formula	space group	theory	enthalpy of formation [eV atom⁻¹]
Ca2MgZnN	P4/mmm	r²SCAN+SOC	-0.5